Calculated properties

At the r2SCAN level, Hf on Si's site next to interstitial O in α-quartz SiO2 (space group P3221) (charge -2, C1 symmetry, atom: the defect's O, with 1 Si and 1 Hf as neighbours) shows a ∠Si–O–Hf of 152 °.